Calculated properties

When LiYW2O8 (lithium yttrium tungstate) [P2] is calculated with hybrid DFT (HSE06), the calculated band gap is 4.98 eV. When Fe3Co3As2S [P-62m] is calculated with DFT (PBE), the calculated band gap is 0.00 eV. We ran r2SCAN+rVV10 on Sc3SbS6 [R3] and found that its calculated band gap is 1.36 eV. We ran hybrid DFT (HSE06) on Rb3YCl6 [P2_1/c] and found that its calculated band gap is 6.55 eV. When Tb3ScS6 [R3] (permittivity: PBEsol) is calculated with an optimally tuned hybrid with PBEsol's permittivity (remark: 4f levels left out), the calculated band gap is 3.55 eV. When rhombohedral sodium azide is calculated with hybrid DFT (HSE06), the calculated band gap is 5.35 eV. When BaZn(CO3)2 [R-3c] is calculated with PBE0, the calculated band gap is 6.67 eV. When FeAlF6 [R-3] is calculated with hybrid DFT (HSE06), the calculated band gap is 5.63 eV.